Calculated properties

DFT (PBE) predicts that the (11-20) surface plane of N2SiZn [P3m1, no. 156] (6.1 Å thick) has an E_vac − E_CBM of 4.0 eV.

DFT (r2SCAN) predicts that the (001) surface plane of NaO2Sb [C2/c, no. 15] (8.7 Å thick) has an E_vac − E_CBM of 2.6 eV.

DFT (PBE) predicts that the (001) surface plane of scheelite-type HfO4Si (7.9 Å thick) has an E_vac − E_CBM of 2.9 eV.

DFT (PBE) gives the (110) surface plane of 3C-CSi (film thickness: 15.4 Å, termination: H) an E_vac − E_CBM of 3.4 eV.

DFT (PBE) predicts that the (100) surface plane of AlGa4P5 [Imm2, no. 44] (3.9 Å thick) has an E_vac − E_CBM of 3.7 eV.

HSE03 predicts that the (11-20) surface plane of Al2GaNP2 [P3m1, no. 156] (3.6 Å thick) has an E_vac − E_CBM of 3.6 eV.

HSE06@PBE predicts that the (10-10) surface plane of CsNiCl3-type Br3CdCs (20.5 Å thick) has an E_vac − E_CBM of 2.6 eV.

HSE06+D3(BJ) gives a film, in (11-20) orientation, of AsSbSiZn (approximately 8 Å thick, indexed in the ordered unit cell, with P on the outermost As sites) an E_vac − E_CBM of 4.4 eV.

HSE06@PBE gives the (100) surface plane of Pb4S3Te [C2/m, no. 12] (21.3 Å thick) an E_vac − E_CBM of 4.3 eV.

DFT-LDA predicts that a free-standing 2D crystal of AsBiSeTe2 [R3m, no. 160] (2 layers thick) (remark: doubtful) has an E_vac − E_CBM of 4.8 eV.

DFT (r2SCAN) predicts that the (11-20) surface of MgCdS2 [R3m] (6.1 Å film) has an E_vac − E_CBM of 3.4 eV.

DFT-LDA predicts that a neutral N vacancy in a sheet of BN (32-atom cell) has an E_vac − E_CBM of 3.2 eV.

HSE06@PBE gives a film, in (110) orientation, of MgN2Si (slab thickness of about 10 Å, surface indexed in the ordered cell) an E_vac − E_CBM of 2.3 eV.

HSE06@PBE gives the (11-20) surface of InGaP2 [P3m1] (6.0 Å film) an E_vac − E_CBM of 4.2 eV.

HSE06@PBE predicts that the (010) surface plane of AlAs3GaIn [Imm2, no. 44] (4.1 Å thick) has an E_vac − E_CBM of 3.5 eV.

DFT (PBE) gives the (001) surface plane of HfO4Ti [P2/c, no. 13] (10.2 Å thick) an E_vac − E_CBM of 3.9 eV.

DFT-LDA gives the (10-10) surface plane of wurtzite BP [P6_3mc, no. 186] (8.3 Å thick) an E_vac − E_CBM of 4.7 eV.

revPBE predicts that the (11-20) surface of MgZnO2 [P3m1] (9.9 Å film) has an E_vac − E_CBM of 3.5 eV.

DFT (PBE) gives the (110) surface plane of 3C-AlN (4.6 Å thick) an E_vac − E_CBM of 3.6 eV. When AlN (P63mc) is measured, the electron affinity is 1.9 eV.

DFT (PBE) gives the (0001) surface of β-Sn3N4 [P63/m] (3.4 Å film) an E_vac − E_CBM of 4.5 eV.

PBE0@PBE gives the (11-20) surface of Ge3SSeTe [P3m1] (4.0 Å film) an E_vac − E_CBM of 3.3 eV.

HSE06@PBE gives the (001) surface plane of rutile F2Zn [P4_2/mnm, no. 136] (7.8 Å thick) an E_vac − E_CBM of 3.5 eV.

DFT-LDA predicts that a sheet of LaYGeI2 [R3m] (1 layer) (remark: doubtful) has an E_vac − E_CBM of 4.8 eV.

DFT-LDA gives the (10-10) surface of HgS [P63mc] (3.6 Å film) an E_vac − E_CBM of 4.4 eV.

DFT (PBE) predicts that a (110) film of HfSnS4 (about 8 Å thick ({100} on the underlying cubic axes), with Te for the outermost S) has an E_vac − E_CBM of 5.3 eV.

DFT (PBEsol) predicts that a neutral Se-on-Te antisite (site 3 of 3) in a sheet of BiSb3Se3Te3 (20-atom cell) (remark: doubtful) has an E_vac − E_CBM of 4.6 eV.

r2SCAN+D3(BJ) gives a free-standing 2D crystal of CuI [P3m1, no. 156] (3 layers thick) an E_vac − E_CBM of 2.6 eV. Experimentally, CuI (F-43m) has an electron affinity of 3 eV.

DFT (PBE) gives a (001) film of SiO2 (about 8 Å thick, with Sn for the outermost Si) an E_vac − E_CBM of 4.5 eV.

TPSS predicts that the (100) surface plane of LaLuO3 [P2_1/m, no. 11] (11.9 Å thick) has an E_vac − E_CBM of 1.7 eV.

r2SCAN+D3(BJ)-ATM predicts that a sheet of CdTeMoO6 [P-421m] (2 layers) has an E_vac − E_CBM of 4.8 eV.

DFT (PBE) predicts that a film, in (001) orientation, of CsI (about 8 Å thick, with potassium in place of the outermost cesium) has an E_vac − E_CBM of 2.0 eV.

DFT (PBEsol) predicts that the (010) surface plane of double perovskite La2MgO6Ti (8.4 Å thick) has an E_vac − E_CBM of 2.8 eV.